Calculated properties

Compound & System & Method & Result \\
\hline
α-cristobalite SiO$_{2}$(101) with a single-silanol surface concentration of 4.9 × 10¹⁴ cm⁻² & reaction O-AlMeCl* + H2O2 → O-AlCl(OMe)* + H2O (oxidant's insertion; following O-H* + AlMe2Cl → O-AlMeCl* + CH4; the grafted Al is bonded to one O and one OH of the surface), calculated in a cell of 1.63 square nanometers & r2SCAN+rVV10 & top of the slab's occupied states referenced to vacuum before the step -7.32 eV; position of the initial slab's lowest empty electronic state relative to E$_{vac}$ -1.82 eV; top of the slab's occupied states referenced to vacuum after the step once any gaseous product has left -6.81 eV; post-reaction slab LUMO (vs. vacuum, any volatile product removed) -1.88 eV \\
β-Si$_{3}$N$_{4}$(0001) surface with 6.0 NH$_{2}$/nm² and 6.0 NH/nm² & reaction N-H* + Ga(NMe2)3 → N-Ga(NMe2)2* + HNMe2 (first ligand exchange), calculated in a cell of 1.50 square nanometers & r2SCAN+rVV10 & top of the slab's occupied states referenced to vacuum after the step once any gaseous product has left -4.29 eV; post-reaction slab LUMO (vs. vacuum, any volatile product removed) -0.72 eV; post-step minus pre-step surface dipole moment per cell (outward positive, any released gas excluded) -0.03 e Å \\
hydroxylated monoclinic HfO2(-111), with 2.3 terminal OH and 2.3 bridging OH per nm² & reaction O-InMe2* + H2O → O-InMe(OH)* + CH4 (co-reactant's ligand exchange; following O-H* + InMe3 → O-InMe2* + CH4; the grafted In is bonded to one O and one OH of the surface), 1.31 nm² cell & r2SCAN+rVV10 & top of the slab's occupied states referenced to vacuum before the step -6.46 eV; position of the initial slab's lowest empty electronic state relative to E$_{vac}$ -1.91 eV; change in outward dipole moment per cell from the initial surface to the transition state 0.29 e Å \\